With PBEsol+D3(BJ), we obtain for Ag1 Cu1 Ge1 S2 Te1 (No. 8) (remark: doubtful: it includes the strain energy of another functional's geometry) an energy of formation of -0.20 eV per atom.